First-principles data

1. Hg1 O10 V4 (space group C2/m, #12): r²SCAN+U total spin mag. moment incl. SO coupling 1.00 μB per formula unit
2. Cu1 Sn3 Ti5 (space group P6_3/mcm, #193): r²SCAN total spin mag. moment incl. SO coupling 2.39 μB per formula unit
3. Hf3 Ta1 V8 (space group P3m1, #156): r²SCAN total spin mag. moment incl. SO coupling 3.44 μB per formula unit
4. Ge1 O24 P6 Ta3 (space group R3, #146): r²SCAN total spin mag. moment incl. SO coupling 0.92 μB per formula unit